Calculated properties

| Compound | Space group | Theory | Remark | Energy of mixing from PdCu and ZnCu in the Pm-3m structure [meV/atom] |
|---|---|---|---|---|
| tetragonal ZnPdCu2 | #123 | SOGGA | doubtful: the cell and its end members may not have kept one structure | -164.3 |